Simulation summary

1. InBN$_{2}$ (P-4m2): SCAN (remark: without LO-TO splitting) top zone-centre optical mode 893 cm^-1
2. LuTlTe2 (I4/mcm): PET-MAD-S 1.6 (machine-learned potential) frequency of the lowest Γ-point optical mode (negative values denote imaginary frequencies) 20.75 cm^-1